Computed values

H diffusion along the coincidence interface of Ru(0001) with Ti(0001), coincidence lattice with 16:13 surface cells, θ = 13.9°, ε(Ti) = 2.2%, 2.2%
functional: PBEsol
remark: the same calculation in r2SCAN missed its lab check; an idealized interface; the defect probably lies lower away from the interface
migration barrier of the interstitial H (along [2-1-10]): 0.45 eV
migration barrier of the interstitial H (along [01-10]): 0.45 eV